First-principles data

Compound, Space group, Case, Functional, Result
GdIr2Si2, I4/mmm, ε_biax = -2% in the (001) plane, MGGAC, average DOS within approximately ±0.4 eV of the Fermi level 0.295 states/eV per atom; highest spin moment of any atom 6.902 μB
Ti2InC, P63/mmc, "-2.25% uniaxial strain along [0001], other dimensions held", PBEsol, average DOS within approximately ±0.2 eV of the Fermi level 0.302 states/eV per atom; strain energy 6.495 meV per atom; tension-positive uniaxial stress -6.413 GPa